Formula & Symmetry & Theory & Bulk modulus [GPa] \\
\hline
BaSrMgSbP & Cmc21 & r²SCAN+rVV10 & 40 \\